C3H11MnNO8P2 (P-1) by r²SCAN+U+rVV10 → calculated energy band gap 4.39 eV
MnTi4(PO4)6 (R-3) by r²SCAN+U → main component Vzz of the EFG tensor at Mn -4.25 ×10²¹ V/m², manganese electric field gradient (EFG) asymmetry parameter 0.00, modulus of the manganese nuclear quadrupole coupling e²Qq/h 33.9 MHz, highest zero-field quadrupole resonance frequency of the Mn nuclei 10.2 MHz, main component Vzz of the EFG tensor at P -1.51 ×10²¹ V/m², phosphorus electric field gradient (EFG) asymmetry parameter 0.86
Ti3Rh4Ga (Pmma) by r2SCAN meta-GGA → E_f -0.84 eV per atom
YCo3Ge2 (P6/mmm) by r2SCAN meta-GGA → ε″ (interband, 0.5 eV) 51, ε″ (interband, 0.75 eV) 43, ε″ (interband, 1 eV) 31, ε″ (interband, 1.25 eV) 18, ε″ (interband, 1.5 eV) 18, ε″ (interband, 2 eV) 14
NbNiP (Pnma) by r2SCAN meta-GGA → mean atoms-in-molecules (AIM) charge on Nb 1.21 e, mean atoms-in-molecules (AIM) charge on Ni -0.11 e, mean atoms-in-molecules (AIM) charge on P -1.09 e
CaRu2Ga2B (P4/mmm) by r2SCAN meta-GGA → bulk modulus B 135 GPa
Sn4(PO4)3 (R3c) by r2SCAN meta-GGA → Fermi-level density of states g(EF) in the presence of SOC 0.37 per eV per atom
K4HfSe4 (P42/nmc) by r²SCAN+rVV10 → average electron effective mass 0.63 m_0